Computed values

The reaction Al-O + HCl → Al-Cl + H-O of one molecule with one Al-O bond in vitreous Al2O3 (at one 1.77 Å bond picked for a low transition state, with the attacked Al bonded to 4 O, and the leaving O to 3 Al at angles of 91° and 138° to the bond, with the molecule beside it, before it reacts) was studied in r2SCAN+rVV10 (remark: a learned potential made the glass; other bonds change too), where its Bader charge of the attacked Al equals 2.49 e, its Bader charge of the leaving O equals -1.62 e, its Bader charge of the molecule's Cl equals -0.48 e and its Bader charge of the transferred H equals 0.39 e.

The reaction Al-N + NH3 → Al-NH2 + H-N of one molecule with one Al-N bond in vitreous AlN (at one 1.9 Å bond picked as typical, with the attacked Al bonded to 4 N, and the leaving N to 4 Al at angles of 112°, 116° and 121° to the bond, with the molecule beside it, before it reacts) was studied in r2SCAN+rVV10 (remark: a learned potential made the glass; other bonds change too), where its Bader charge of the attacked Al equals 2.40 e, its Bader charge of the leaving N equals -2.31 e, its Bader charge of the molecule's N equals -1.50 e and its Bader charge of the transferred H equals 0.46 e.